rhombohedral Sn2SiGeSe6 (R3) by HSE06 (remark: doubtful: it includes the strain energy of another functional's geometry) → E_mix (ref. SnGeSe3 and SnSiSe3, both R-3) 15.79 meV atom⁻¹